Calculated properties

crystal & symmetry & functional & remark & formation energy referenced to the I-4 phases of In2GaAlP4 and In2GaAlSb4 [meV per atom] \\
\hline
ordered In0.5Ga0.25Al0.25Sb0.5P0.5 & #1 & WC & doubtful: it includes the strain energy of another functional's geometry & 23.97 \\